| Formula | Space group | System | Functional | Remark | Vacuum work function [eV] |
|---|---|---|---|---|---|
| cubic Fe2CoAl (110) surface | F-43m, cubic | thickness t = 6.0 Å | r²SCAN | - | 4.76 |
| Ti2Pd3 | Cmcm | (010) surface, 4.7 Å film | GGA-PBEsol | - | 4.45 |
| Pt3Cu | - | (110) film, about 10 Å thick ({100} on the underlying cubic axes), with Ni for the outermost Pt | GGA-PBEsol | - | 4.80 |
| Au3In5Sn | - | (010)-oriented slab, ~14 Å slab cut parallel to {110} of the cubic parent structure, with Sb occupying the outermost In sites | GGA-PBEsol | - | 4.34 |
| tetragonal Co3Pt5 (110) surface | P4/mmm, tetragonal | thickness t = 9.5 Å | HSEsol | - | 5.12 |
| Cu2MoCl6 | - | neutral missing Cl atom in a sheet, supercell of 36 atoms | r2SCAN+D3(BJ) | doubtful | 5.95 |
| orthorhombic Sr2Zn3 (110) surface | Cmce, orthorhombic | thickness t = 7.4 Å | r²SCAN | - | 2.66 |
| tetragonal LaCoSi3 (100) surface | I4mm, tetragonal | thickness t = 8.3 Å | GGA-PBEsol | - | 3.96 |
| monoclinic ordered Hf0.5Ti0.5Ni (100) surface | P21/m, monoclinic | thickness t = 14.2 Å | HSE | - | 4.08 |
| orthorhombic PdAu (100) surface | Pmma, orthorhombic | thickness t = 7.0 Å | HSE | doubtful: the k-mesh, or the interpolation on it, may be too coarse | 5.33 |
| Zr3TaSi2 | Fmm2 | (110) surface, 11.3 Å film | HSE | - | 3.41 |
| rhombohedral KTbS2 (11-20) surface | R-3m, rhombohedral | thickness t = 8.0 Å | GGA-PBEsol | doubtful: the run may have ended in a false, metastable or unconverged electronic or spin state | 3.54 |
| rhombohedral TiZrTaSe6 | R3, rhombohedral | 2D sheet, layer count 1 | HSE06+D3(BJ) | - | 5.05 |
| monoclinic BaAgF6 (010) surface | C2/m, monoclinic | thickness t = 7.7 Å | GGA-PBEsol | - | 7.77 |
| orthorhombic NbW3Mo (010) surface | Fmm2, orthorhombic | thickness t = 9.0 Å | r²SCAN | - | 4.72 |
| hexagonal Sc3RhAl3Sn2 (10-10) surface | P-62m, hexagonal | thickness t = 18.0 Å | GGA-PBEsol | - | 3.80 |